r2SCAN meta-GGA run on low-density amorphous InGaZnO4 (5.53 g/cm³), O atom (bonded to 2 In, 1 Ga and 1 Zn; 2.43 Å from the defect) at interstitial H (charge -1; as H on metal; nearest metals Zn at 1.8 Å, In at 1.9 Å, Zn at 2.5 Å, Ga at 2.8 Å and In at 3.1 Å) (remark: such values missed their lab check; a learned potential made the glass; usually not the lowest form at this charge) finished: ¹⁷O quadrupolar coupling constant C_Q = 2.93 MHz, electric field gradient asymmetry parameter = 0.53